Computed values

Calculations on KLaFe2O6 (space group P4/mmm) with HISS yield a largest local magnetic moment (spin contribution) of 3.735 μB.
With PBEsol+U, we obtain for La2BiFeO6 (space group R3) a largest local magnetic moment (spin contribution) of 4.336 μB.
Calculations on a slab model of the (001) surface of FeF2 (roughly 10 Å in thickness, outermost F sites occupied by Br) with HSE06 hybrid DFT yield a largest local magnetic moment (spin contribution) of 3.645 μB.
With PBEsol+U, we obtain for Li2CrCl4 (space group No. 15) (remark: not the ground state) a largest local magnetic moment (spin contribution) of 3.848 μB.
With r2SCAN meta-GGA, we obtain for a neutral V vacancy in TiV2MoO10 (space group P4) (28-atom cell) (remark: doubtful: differences from other cells or methods may come from unequal k-meshes, smearings or other settings) a largest local magnetic moment (spin contribution) of 0.417 μB.
With DFT (PBEsol), we obtain for AgCuF6 (space group No. 148) a largest local magnetic moment (spin contribution) of 0.595 μB.
Calculations on the Sc4Ru3Fe (100) surface (space group No. 139) (4.5-Å-thick slab) with HSE06 hybrid DFT yield a largest local magnetic moment (spin contribution) of 3.213 μB.
With r2SCAN+rVV10, we obtain for the ZnMoF6 (11-20) surface (space group No. 148) (7.8-Å-thick slab) a largest local magnetic moment (spin contribution) of 1.846 μB.
With r2SCAN meta-GGA, we obtain for rhombohedral BiFeO3 (space group R3c) a largest local magnetic moment (spin contribution) of 3.881 μB. As measured, it has an ordered moment of 3.8 μB (for Fe, approximate).
With PBEsol+SOC, we obtain for Na2Li3RuO4 (space group No. 5) a largest local magnetic moment (spin contribution) of 2.110 μB and a max. abs. orbital moment on a single atom of 0.082 μB.
Calculations on the Cs4RhO4 (010) surface (space group No. 12) (9.9-Å-thick slab) with HISS yield a largest local magnetic moment (spin contribution) of 1.629 μB.
With HSE06 hybrid DFT, we obtain for VTaMo2O10 (space group P4mm) a largest local magnetic moment (spin contribution) of 0.832 μB.